Simulation summary

orthorhombic Hf0.5Zr0.5O2 sandwiched between two TiN(111) electrodes with 5.6 extra O/nm², Al on N's site (in the electrode's outer plane that the polarization points towards; nearest its centre are Al at 0.0 Å, O at 1.9 Å and N at 1.9 Å) in a stack by PBEsol on r²SCAN geometries (remark: atoms' shifts narrowly missed their lab check; one small model of the interface; the oxide has a head-to-head domain wall; includes a wider rearrangement of the stack; atoms move off their sites) → defect-induced initial-state Ti 2p binding-energy shift for one atom 2.8 Å from the defect center (higher-valued of 2 site types at that distance) -0.24 eV, defect-induced Ti 2p core-level binding energy shift (initial-state approximation, single atom at 2.9 Å from the defect centre, lower-valued of 2 groups there) -0.14 eV, defect-induced initial-state Ti 2p binding-energy shift for one atom 2.9 Å from the defect center (higher-valued of 2 site types at that distance) 0.08 eV, defect-induced Ti 2p core-level binding energy shift (initial-state approximation, single atom at 3.0 Å from the defect centre, lower-valued of 2 groups there) -0.32 eV, defect-induced initial-state Ti 2p binding-energy shift for one atom 3.0 Å from the defect center (higher-valued of 2 site types at that distance) -0.09 eV, defect-induced Ti 2p BE shift without final-state effects (one atom 3.1 Å from the defect center, 3rd highest signed value of the 3 site types there) -0.54 eV
a-HfO2 and a-SiO2 between two TiN(001) electrodes (+1.7 O/nm²), H on O's site (2.1 Å into the amorphous HfO2 from the electrode's outer plane; nearest its centre are H at 0.0 Å, Hf at 2.0 Å and Hf at 2.1 Å) in a stack by PBEsol on r²SCAN geometries (remark: atoms' shifts narrowly missed their lab check; one small model of the interface) → defect-induced initial-state Ti 2p binding-energy shift averaged over 2 atoms 3.5 Å from the defect center 0.01 eV
TiN(001)/monoclinic HfO2(010)/TiN(001) capacitor, O on N's site (in the electrode's outer plane; nearest its centre are O at 0.0 Å, Ti at 2.1 Å and Ti at 2.1 Å) in a stack by PBEsol on r²SCAN geometries (remark: atoms' shifts narrowly missed their lab check; one small model of the interface; the stack has a lower, rebuilt form) → defect-induced initial-state Ti 2p binding-energy shift averaged over 2 atoms 2.1 Å from the defect center 0.12 eV, defect-induced initial-state Ti 2p binding-energy shift averaged over 3 atoms 2.2 Å from the defect center 0.07 eV, change in N 1s binding energy on introducing the defect (initial-state model, 2-atom average for the lower-valued of 2 kinds of site 2.9 Å from the defect centre) -0.04 eV, mean defect-induced chemical shift of the nitrogen 1s binding energy (initial state, 2 atoms, higher-valued of 2 environments at 2.9 Å from the defect centre) 0.04 eV, initial-state contribution to the defect-induced O 1s binding-energy shift of an atom 2.9 Å from the defect's center 0.07 eV, defect-induced initial-state N 1s binding-energy shift averaged over 3 atoms 3.0 Å from the defect center 0.04 eV
metal-insulator-metal stack (monoclinic HfO2(001), Ti3AlC(001) electrodes), O on C's site (2.1 Å into the electrode from the electrode's outer plane; nearest its centre are O at 0.0 Å, Ti at 2.0 Å and Ti at 2.0 Å) in a stack by PBEsol on r²SCAN geometries (remark: atoms' shifts narrowly missed their lab check; one small model of the interface; the stack's own moments are left out) → defect-induced initial-state Ti 2p binding-energy shift averaged over 3 atoms 2.0 Å from the defect center 0.18 eV, defect-induced Ti 2p BE shift without final-state effects (one atom 2.1 Å from the defect center, 3rd highest signed value of the 3 site types there) 0.01 eV, defect-induced Ti 2p core-level binding energy shift (initial-state approximation, single atom at 2.1 Å from the defect centre, 2nd highest in value of 3 groups there) 0.10 eV, defect-induced Ti 2p core-level binding energy shift (initial-state approximation, single atom at 2.1 Å from the defect centre, highest-valued of 3 groups there) 0.16 eV, defect-induced Al 2p core-level binding energy shift (initial-state approximation, single atom at 3.4 Å from the defect centre, lower-valued of 2 groups there) -0.01 eV, defect-induced initial-state Al 2p binding-energy shift for one atom 3.4 Å from the defect center (higher-valued of 2 site types at that distance) 0.07 eV
monoclinic ZrO2(010) slab contacted on both sides by TiN(001), with a surplus of 5.5 O atoms nm⁻², Cl on O's site (2.1 Å into the monoclinic ZrO2(010) from the electrode's outer plane; nearest its centre are Cl at 0.0 Å, Ti at 2.4 Å and Zr at 2.5 Å) in a stack by PBEsol on r²SCAN geometries (remark: atoms' shifts narrowly missed their lab check; one small model of the interface) → initial-state contribution to the defect-induced Ti 2p binding-energy shift of an atom 2.4 Å from the defect's center -0.46 eV, initial-state contribution to the defect-induced Zr 3d binding-energy shift of an atom 2.5 Å from the defect's center -0.09 eV, initial-state contribution to the defect-induced O 1s binding-energy shift of an atom 2.5 Å from the defect's center -0.24 eV, initial-state contribution to the defect-induced Zr 3d binding-energy shift of an atom 2.7 Å from the defect's center -0.06 eV, initial-state contribution to the defect-induced O 1s binding-energy shift of an atom 2.7 Å from the defect's center -0.01 eV, initial-state contribution to the defect-induced O 1s binding-energy shift of an atom 2.8 Å from the defect's center -0.20 eV